Simulation summary

a-InGaZnO4 model prepared by cooling at 270 K/ps, O atom (bonded to 2 In, 1 Ga and 1 Zn; to 1 In, 1 Ga and 1 Zn without the defect; 3.88 Å from the defect) at an O vacancy (charge +2; the missing O was bonded to 2 In and 2 Zn; nearest metals Zn at 1.6 Å, Zn at 1.9 Å, In at 2.5 Å, In at 2.6 Å and Ga at 3.0 Å) / r²SCAN (remark: not checked against measurements; a learned potential made the glass; includes a lasting rearrangement of the glass; without the cell's charged background, about 0.2 eV higher per unit of positive charge; with the core hole its sign may differ) / initial-state O 1s binding-energy shift (relative to its element's mean in the defect-free film): -0.04 eV / initial-state O 1s binding-energy shift (relative to the same atom without the defect): 0.18 eV